At the GGA-PBEsol level, a 3-atom cluster of tungsten on an α-cristobalite SiO2(101) slab terminated with 4.9 single silanols nm⁻² (lowest-lying isomer found, unreacted with the support) (remark: the same calculation in r2SCAN+rVV10 missed its lab check; rests on an intact structure that is metastable against reacting with the surface) shows a −E_form per atom of the adsorbed cluster, relative to isolated adatoms (positive = stable) of 3.77 eV, an excess energy per atom relative to the bulk metal of 4.88 eV and a per-atom atomisation energy of the adsorbed cluster into gas-phase atoms, leaving the clean slab of 4.26 eV.
At the RPBE level, Nb5 cluster adsorbed on clean TiN(100) (lowest-lying isomer found, unreacted with the support) (remark: the same calculation in r2SCAN+rVV10 missed its lab check) shows a −E_form per atom of the adsorbed cluster, relative to isolated adatoms (positive = stable) of 1.97 eV, a ΔE for detaching one adatom to infinite separation on the surface of 1.71 eV, an excess energy per atom relative to the bulk metal of 1.58 eV, a per-atom atomisation energy of the adsorbed cluster into gas-phase atoms, leaving the clean slab of 4.81 eV and a reaction energy for dissociation into adsorbed fragments of 3 and 2 atoms of 2.61 eV.
At the GGA-PBEsol level, a 6-atom Ag cluster on Si(111), with one H on each top Si atom (lowest form found, unreacted with the surface) (remark: the same calculation in r2SCAN+rVV10 missed its lab check; a larger cell may hold a lower, longer shape; rests on an intact structure that is metastable against reacting with the surface) shows a −E_form per atom of the adsorbed cluster, relative to isolated adatoms (positive = stable) of 0.96 eV, a ΔE for detaching one adatom to infinite separation on the surface of 1.60 eV, an excess energy per atom relative to the bulk metal of 1.20 eV, a per-atom atomisation energy of the adsorbed cluster into gas-phase atoms, leaving the clean slab of 1.89 eV, a reaction energy for dissociation into adsorbed fragments of 4 and 2 atoms of 1.86 eV and a reaction energy for dissociation into adsorbed fragments of 3 and 3 atoms of 1.86 eV.